PBE+SOC gives a sheet of Hf2Se3Te (remark: doubtful) a DOS within ~0.2 eV of EF of 0.126 states/eV per atom.
GGA-PBE gives SnSi7 in P-43m a mean atomic volume of 22.1 Å³/atom.
GGA-PBEsol predicts that orthorhombic Ag3Zn3CdSn in Pmm2 (biaxial ε∥ = +1.6%, (100) plane) has an a-axis length of 3.020 angstrom, a unit cell dimension b of 8.637 angstrom, a cell parameter along the c axis of 5.501 angstrom, a calculated density of 8.692 g/cm^3, a ⟨dNN⟩ of 2.749 angstrom and a shortest center-to-vertex distance in the Sn coordination polyhedron of 3.020 angstrom.
GGA-PBE gives monoclinic Hg3ZnCdSeTe4 in Cm (biaxial ε∥ = +2.4%, (010) plane) a mean atomic volume of 34.9 Å³/atom.